Simulation summary

NaCaIrH6 [P4/nmm] | DD-RSH-CAM | theoretical band gap: 5.88 eV